At the LAK on r²SCAN geometries level, an In atom (bonded to 5 O; 3.92 Å from the defect) at an O vacancy holding two H (charge 0; as two H on metals; the missing O was bonded to 2 In and 2 Ga; nearest metals Ga at 2.1 Å, In at 2.1 Å, Ga at 2.2 Å, In at 2.5 Å and Ga at 3.3 Å) in indium gallium oxide (amorphous, 3 In per 1 Ga) (remark: such values missed their lab check, which had only other elements; a learned potential made the glass) shows a ¹¹⁵In nuclear quadrupole coupling constant (C_Q) of -296 MHz.
At the r2SCAN level, an In atom (bonded to 5 O; 2.71 Å from the defect) at interstitial H (charge -1; as H on metal; nearest metals Ga at 1.6 Å, Zn at 2.1 Å, In at 2.7 Å, Zn at 3.2 Å and Ga at 3.3 Å) in a-InGaZnO (In:Ga:Zn = 1:3:6) (remark: such values missed their lab check, which had only other elements; a learned potential made the glass; usually not the lowest form at this charge; includes a lasting rearrangement of the glass) shows a ¹¹⁵In nuclear quadrupole coupling constant (C_Q) of -246 MHz and an asymmetry parameter η of the electric field gradient tensor of 0.89.
At the HSE06 on r²SCAN geometries level, an In atom (bonded to 5 O; 2.47 Å from the defect) at interstitial H (charge +1; as a hydroxyl; nearest metals Zn at 2.4 Å, In at 2.5 Å, In at 2.6 Å, In at 2.7 Å and In at 2.7 Å) in amorphous In-Ga-Zn oxide (In:Ga:Zn = 4:1:1) (remark: such values missed their lab check, which had only other elements; a learned potential made the glass) shows a ¹¹⁵In nuclear quadrupole coupling constant (C_Q) of 245 MHz.
According to HSE06 on r²SCAN geometries, an In atom (bonded to 6 O; 3.92 Å from the defect) at interstitial H (charge -1; as H on metal; nearest metals In at 1.8 Å, In at 2.1 Å, Ga at 2.9 Å, In at 3.6 Å and In at 3.7 Å) in a-InGaZnO (In:Ga:Zn = 10:1:1) (remark: such values missed their lab check, which had only other elements; a learned potential made the glass; usually not the lowest form at this charge) has a ¹¹⁵In nuclear quadrupole coupling constant (C_Q) of 183 MHz.
According to r2SCAN, an In atom (neighbours O at 2.03, 2.07, 2.09, 2.16 and 2.25 Å; nearest metal In at 3.15 Å; 2.83 Å from the defect) at interstitial H (charge +1; as a hydroxyl; nearest metals In at 2.6 Å, Ga at 2.8 Å, In at 2.8 Å, Ga at 3.0 Å and Ga at 3.0 Å) in indium gallium oxide (amorphous, 1 In per 1 Ga) (remark: such values missed their lab check, which had only other elements; a learned potential made the glass) has a ¹¹⁵In nuclear quadrupole coupling constant (C_Q) of 342 MHz and an asymmetry parameter η of the electric field gradient tensor of 0.73.
According to r2SCAN, an In atom (bonded to 6 O; 2.98 Å from the defect) at interstitial H (charge -1; as a hydroxyl; nearest metals Ga at 2.4 Å, Zn at 2.5 Å, Ga at 2.8 Å, Ga at 2.9 Å and In at 3.0 Å) in a-InGaZnO (In:Ga:Zn = 4:2:3) (remark: such values missed their lab check, which had only other elements; a learned potential made the glass; it may ionize in a larger cell; metals trap two of the electrons, and in HSE06 such forms are almost never as stable as charge +1; includes a lasting rearrangement of the glass) has a ¹¹⁵In nuclear quadrupole coupling constant (C_Q) of -181 MHz and an asymmetry parameter η of the electric field gradient tensor of 0.74.
According to LAK on r²SCAN geometries, an In atom (bonded to 5 O and 1 H; to 6 O without the defect; 1.94 Å from the defect) at interstitial H (charge -1; as H on metal; nearest metals Zn at 1.7 Å, In at 1.9 Å, In at 3.0 Å, In at 3.3 Å and Ga at 3.4 Å) in a-InGaZnO (In:Ga:Zn = 3:1:1) (remark: such values missed their lab check, which had only other elements; a learned potential made the glass; usually not the lowest form at this charge; the sign means little, as η is near 1) has a ¹¹⁵In nuclear quadrupole coupling constant (C_Q) of 191 MHz.
At the LAK on r²SCAN geometries level, an In atom (bonded to 5 O; 3.65 Å from the defect) at an O vacancy holding one H (charge -1; as H on metal; the missing O was bonded to 2 In and 2 Zn; nearest metals Zn at 2.1 Å, In at 2.2 Å, In at 2.3 Å, Zn at 2.3 Å and Ga at 3.4 Å) in low-density non-crystalline InGaZnO4 (mass density 5.24 g/cm³) (remark: such values missed their lab check, which had only other elements; a learned potential made the glass; it may ionize in a larger cell; metals trap two of the electrons, and in HSE06 such forms are almost never as stable as charge +1; the sign means little, as η is near 1) shows a ¹¹⁵In nuclear quadrupole coupling constant (C_Q) of 186 MHz.
At the HSE06 on r²SCAN geometries level, an In atom (with a share of the trapped electrons; neighbours O at 2.08, 2.12, 2.31 and 2.39 Å; nearest metal In at 2.80 Å; 1.97 Å from the defect) at an O vacancy (charge 0; the missing O was bonded to 4 In; nearest metals In at 1.8 Å, In at 2.0 Å, In at 2.6 Å, In at 3.0 Å and In at 3.7 Å) in amorphous In2O3 (a-In2O3) (remark: such values missed their lab check, which had only other elements; a learned potential made the glass; it may ionize in a larger cell) shows a ¹¹⁵In nuclear quadrupole coupling constant (C_Q) of 317 MHz and an asymmetry parameter η of the electric field gradient tensor of 0.39.
According to r2SCAN, an In atom (bonded to 4 O; 3.56 Å from the defect) at an O vacancy holding one H (charge -1; as H on metal; the missing O was bonded to 3 In and 1 Ga; nearest metals In at 1.7 Å, Ga at 2.2 Å, In at 2.2 Å, Ga at 2.5 Å and Ga at 3.5 Å) in indium gallium oxide (amorphous, 2 In per 1 Ga) (remark: such values missed their lab check, which had only other elements; a learned potential made the glass; metals trap two of the electrons, and in HSE06 such forms are almost never as stable as charge +1) has a ¹¹⁵In nuclear quadrupole coupling constant (C_Q) of 93 MHz and an asymmetry parameter η of the electric field gradient tensor of 0.87.
According to HSE06 on r²SCAN geometries, an In atom (bonded to 6 O; to 5 O without the defect; 2.93 Å from the defect) at an O vacancy (charge 0; the missing O was bonded to 3 In and 1 Zn; nearest metals In at 1.5 Å, Zn at 1.8 Å, In at 2.3 Å, In at 2.9 Å and Zn at 3.3 Å) in a-InGaZnO (In:Ga:Zn = 5:1:6) (remark: such values missed their lab check, which had only other elements; a learned potential made the glass; the sign means little, as η is near 1) has a ¹¹⁵In nuclear quadrupole coupling constant (C_Q) of -322 MHz.
According to r2SCAN, an In atom (with a share of the trapped electrons; neighbours O at 2.23, 2.37, 2.50 and 2.50 Å; nearest metal Zn at 2.98 Å; 2.7 Å from the defect) at interstitial H (charge -1; as a hydroxyl; nearest metals Zn at 2.5 Å, In at 2.7 Å, Ga at 2.8 Å, In at 2.8 Å and In at 3.0 Å) in a-InGaZnO (In:Ga:Zn = 1:3:2) (remark: such values missed their lab check, which had only other elements; a learned potential made the glass; metals trap two of the electrons, and in HSE06 such forms are almost never as stable as charge +1; includes a lasting rearrangement of the glass) has a ¹¹⁵In nuclear quadrupole coupling constant (C_Q) of -262 MHz and an asymmetry parameter η of the electric field gradient tensor of 0.19.
At the LAK on r²SCAN geometries level, an In atom (bonded to 6 O; 3.43 Å from the defect) at interstitial H (charge +1; as a hydroxyl; nearest metals In at 2.6 Å, Ga at 2.6 Å, In at 2.7 Å, Ga at 2.7 Å and Ga at 3.0 Å) in amorphous In-Ga-Zn oxide (In:Ga:Zn = 2:2:1) (remark: such values missed their lab check, which had only other elements; a learned potential made the glass) shows a ¹¹⁵In nuclear quadrupole coupling constant (C_Q) of -139 MHz.
At the HSE06 on r²SCAN geometries level, an In atom (bonded to 6 O at 2.13 to 2.38 Å) in a-InGaZnO (In:Ga:Zn = 3:1:2) (defect-free quenched configuration #3) (remark: such values missed their lab check, which had only other elements; a learned potential made the glass) shows a ¹¹⁵In nuclear quadrupole coupling constant (C_Q) of -105 MHz.
According to HSE06 on r²SCAN geometries, an In atom (bonded to 5 O; 2.83 Å from the defect) at interstitial H (charge +1; as a hydroxyl; nearest metals Zn at 2.3 Å, In at 2.6 Å, In at 2.7 Å, In at 2.8 Å and In at 2.9 Å) in a-InGaZnO (In:Ga:Zn = 5:1:3) (remark: such values missed their lab check, which had only other elements; a learned potential made the glass) has a ¹¹⁵In nuclear quadrupole coupling constant (C_Q) of -208 MHz.
According to LAK on r²SCAN geometries, an In atom (bonded to 6 O; 3.78 Å from the defect) at an O vacancy holding one H (charge +1; as H on metal; the missing O was bonded to 1 In, 1 Ga and 1 Zn; nearest metals Ga at 1.6 Å, Zn at 2.0 Å, In at 2.4 Å, Zn at 3.5 Å and Zn at 3.7 Å) in a-InGaZnO (In:Ga:Zn = 2:1:2) (remark: such values missed their lab check, which had only other elements; a learned potential made the glass) has a ¹¹⁵In nuclear quadrupole coupling constant (C_Q) of 151 MHz.
At the LAK on r²SCAN geometries level, an In atom (with a share of the trapped electrons; neighbours O at 2.18, 2.26, 2.35 and 2.46 Å; nearest metal Zn at 2.60 Å; 4.01 Å from the defect) at interstitial H (charge -1; as a hydroxyl; nearest metals In at 2.5 Å, Zn at 2.5 Å, In at 2.6 Å, In at 2.6 Å and Zn at 2.7 Å) in amorphous In-Ga-Zn oxide (In:Ga:Zn = 2:1:1) (remark: such values missed their lab check, which had only other elements; a learned potential made the glass; metals trap two of the electrons, and in HSE06 such forms are almost never as stable as charge +1) shows a ¹¹⁵In nuclear quadrupole coupling constant (C_Q) of -425 MHz and an asymmetry parameter η of the electric field gradient tensor of 0.27.
According to r2SCAN, an In atom (bonded to 4 O at 2.07 to 2.16 Å) in a-InGaZnO (In:Ga:Zn = 1:4:1) (defect-free quenched configuration #2) (remark: such values missed their lab check, which had only other elements; a learned potential made the glass) has a ¹¹⁵In nuclear quadrupole coupling constant (C_Q) of 200 MHz and an asymmetry parameter η of the electric field gradient tensor of 0.62.
At the HSE06 on r²SCAN geometries level, an In atom (bonded to 4 O; to 5 O without the defect; 2.53 Å from the defect) at an O vacancy (charge +2; the missing O was bonded to 3 In and 1 Ga; nearest metals In at 2.1 Å, In at 2.5 Å, In at 2.5 Å, Ga at 2.8 Å and Ga at 3.7 Å) in a-InGaZnO (In:Ga:Zn = 3:2:1) (remark: such values missed their lab check, which had only other elements; a learned potential made the glass) shows a ¹¹⁵In nuclear quadrupole coupling constant (C_Q) of 239 MHz.
At the LAK on r²SCAN geometries level, an In atom (bonded to 5 O and 1 H; to 6 O without the defect; 2.04 Å from the defect) at an O vacancy holding two H (charge 0; as two H on metals; the missing O was bonded to 1 In, 1 Ga and 2 Zn; nearest metals Ga at 1.9 Å, Zn at 2.1 Å, Zn at 2.1 Å, In at 2.4 Å and Zn at 3.3 Å) in a-InGaZnO (In:Ga:Zn = 2:1:3) (remark: such values missed their lab check, which had only other elements; a learned potential made the glass) shows a ¹¹⁵In nuclear quadrupole coupling constant (C_Q) of 193 MHz.
At the LAK on r²SCAN geometries level, an In atom (bonded to 5 O at 2.05 to 2.23 Å) in amorphous In-Zn oxide (In:Zn = 1:1) (defect-free, quenched sample 4) (remark: such values missed their lab check, which had only other elements; a learned potential made the glass) shows a ¹¹⁵In nuclear quadrupole coupling constant (C_Q) of 400 MHz.
According to LAK on r²SCAN geometries, an In atom (bonded to 6 O at 2.15 to 2.22 Å) in indium zinc oxide (amorphous, 1 In per 3 Zn) (defect-free quenched configuration #1) (remark: such values missed their lab check, which had only other elements; a learned potential made the glass) has a ¹¹⁵In nuclear quadrupole coupling constant (C_Q) of 77 MHz.
At the HSE06 on r²SCAN geometries level, an In atom (bonded to 6 O; 3.68 Å from the defect) at an O vacancy holding one H (charge -1; as H on metal; the missing O was bonded to 3 In and 1 Zn; nearest metals Zn at 1.8 Å, In at 1.8 Å, In at 2.2 Å, Zn at 2.9 Å and In at 3.2 Å) in indium zinc oxide (amorphous, 2 In per 1 Zn) (remark: such values missed their lab check, which had only other elements; a learned potential made the glass; it may ionize in a larger cell; metals trap two of the electrons, and in HSE06 such forms are almost never as stable as charge +1) shows a ¹¹⁵In nuclear quadrupole coupling constant (C_Q) of 224 MHz.
According to r2SCAN, an In atom (bonded to 5 O; 3.45 Å from the defect) at an O vacancy holding two H (charge 0; as two H on metals; the missing O was bonded to 1 In and 3 Ga; nearest metals Ga at 2.1 Å, Ga at 2.1 Å, In at 2.3 Å, Ga at 2.8 Å and In at 3.5 Å) in amorphous In-Ga oxide (In:Ga = 1:5) (remark: such values missed their lab check, which had only other elements; a learned potential made the glass) has a ¹¹⁵In nuclear quadrupole coupling constant (C_Q) of 293 MHz and an asymmetry parameter η of the electric field gradient tensor of 0.39.